First-principles data

MoWS4 (C2/m), sheet, 1 layer by r2SCAN => ionization energy 6.02 eV